Calculated properties

We ran r²SCAN+rVV10+SOC on the (110) surface plane of V3Rh2Pt (P4/mmm) (t_film = 3.8 Å) and found that its γ_surf is 3.01 J/m². We ran PBEsol on the (101) surface of LiBiF4 (I41/a) (4.8 Å film) and found that its γ_surf is 0.50 J/m². When the (10-10) surface plane of Ti5Si (R32) (t_film = 5.7 Å) is calculated with BEEF-vdW (remark: doubtful: it includes the strain energy of another functional's geometry), the γ_surf is 2.11 J/m². We ran HSE06 on the (100) surface of Sr4BiTe2Br (I4/mmm) (9.9 Å film) and found that its γ_surf is 0.31 J/m². We ran SevenNet-0 (machine-learned potential) on the (110) surface plane of Ti2Pd3 (Cmcm) (t_film = 8.9 Å) and found that its γ_surf is 1.28 J/m². We ran PBEsol on the (001) surface of TlMnCl3 (Pnma) (14.4 Å film) and found that its γ_surf is 0.13 J/m². We ran HISS on the (110) surface of Ti2NiAu (P4mm) (6.7 Å film) (remark: doubtful: it includes the strain energy of another functional's geometry) and found that its γ_surf is 1.75 J/m². When the (110) surface plane of Mg5In4Al (P4/mmm) (t_film = 9.0 Å) is calculated with LDA (remark: doubtful: it includes the strain energy of another functional's geometry), the γ_surf is 0.71 J/m². We ran PBEsol on the (100) surface of BaAuZnGa2 (I-4m2) (9.2 Å film) and found that its γ_surf is 0.80 J/m². When the (101) surface plane of Mg2NbPd3 (P4/mmm) (t_film = 8.5 Å) is calculated with PET-OMat-S (machine-learned potential), the γ_surf is 1.48 J/m². We ran PBEsol on the (110) surface of NbPt4Pd2 (C2/m) (10.7 Å film) and found that its γ_surf is 2.28 J/m². We ran PET-OMAD-S (machine-learned potential) on the (110) surface plane of La3Cu2Zn (P4/mmm) (t_film = 10.3 Å) and found that its γ_surf is 0.70 J/m². When the (100) surface plane of AgZnPS4 (I-4) (t_film = 14.2 Å) is calculated with PET-OMat-S+D3(BJ) (machine-learned potential), the γ_surf is 0.45 J/m². We ran MACE-MPA-0 (machine-learned potential) on the (110) surface plane of MnRhCoGa (F-43m) (t_film = 6.2 Å) and found that its γ_surf is 1.81 J/m². When the (110) surface plane of Sc5AuCu4 (P4/mmm) (t_film = 9.2 Å) is calculated with HSE06 (remark: doubtful: it includes the strain energy of another functional's geometry), the γ_surf is 1.31 J/m². We ran r²SCAN on the (11-20) surface plane of NbCu2 (P6/mmm) (t_film = 6.4 Å) and found that its γ_surf is 2.35 J/m².